[one-shot HSE06 on r²SCAN+rVV10 orbitals and geometries] free-standing (001) slab of antipolar orthorhombic (Pbca) Hf0.5Zr0.5O2 with 6 cation layers, indexed on a 10.0 × 5.2 × 5.1 Å cell, Hf and Zr in alternate planes, bare, doped with 1 Ge for Hf per 53 Å² cell, dopants in the second cation layer (remark: the same calculation in r2SCAN+rVV10 missed its lab check): energy change on moving Ge from the film's middle to the site, negative if favorable = -0.875 eV per Ge